{"compound": "ZnFe2Te4", "space_group": "I-4", "system": "start: r²SCAN", "method": "DFT (r2SCAN)", "band gap of the r2SCAN starting point for G0W0 [eV]": 0.38}
{"compound": "KFeSiO4", "space_group": "Cc", "system": "start: r²SCAN", "method": "DFT (r2SCAN)", "band gap of the r2SCAN starting point for G0W0 [eV]": 2.72}
{"compound": "Hg2XeF6", "space_group": "Cmce", "method": "derived from DFT (r2SCAN)", "band gap of the r2SCAN starting point for G0W0 [eV]": 1.23}
{"compound": "CsScS2", "space_group": "C2/c", "method": "derived from DFT (r2SCAN)", "band gap of the r2SCAN starting point for G0W0 [eV]": 2.89}